* MoRh5V4 (No. 123): hybrid DFT (HSE06) elastic stiffness constant C33 443.3 GPa, elastic stiffness constant C44 116.1 GPa, polycrystalline Poisson's ratio ν (Hill average) 0.329
* Cd3Zn2S2Te3 (R3m), (11-20) surface, 6.4 Å film: hybrid DFT (HSE06) CBM depth below vacuum 3.50 eV
* ZrCuGa (P-6m2), Sc substituting for Zr (site 1 of 2), 1 in 12: DFT (PBEsol) energy of substitution 0.01 eV
* GePd3 (No. 140), neutral vacant Pd site (12-fold site), Ge-rich environment, 32 atoms per supercell: DFT (PBEsol) E_form 0.93 eV
* In2AsPS6 (Imm2): hybrid DFT (HSE06) average distance from As to its 4 nearest neighbors 2.170 Å
* Sr4YSe5 (I4/m), neutral Se vacancy (next to 4 Sr and 2 Y), 30-atom cell, from the pure elements: PET-OMat-S (machine-learned potential) E_form 4.64 eV
* B2VW (No. 38): DFT (PBEsol) atomic volume 9.6 Å³/atom
* Pt2RhRu5 (11-20) (No. 156), 6.8 Å slab: DFT (LDA) (remark: doubtful: it includes the strain energy of another functional's geometry) specific surface energy 3.54 J/m²
* CdPbSTe (No. 160): AM05 (remark: doubtful: the gap is so narrow that the bands may be inverted) direction-averaged hole mass m_h (harmonic mean) 0.443 m_0
* GeO4Sn (No. 47), Bi substitutional on Sn (site 2 of 2), 1 in every 6 substituted: r2SCAN+SOC energy of substitution 4.55 eV
* Ca2PdCuAl4 (Amm2), (010) surface, 4.2 Å film: HISS (remark: doubtful: it includes the strain energy of another functional's geometry) specific surface energy 1.16 J/m²
* Ru2Co2CuAl5 (P4/mmm): DFT (r2SCAN) atomic volume 12.5 Å³/atom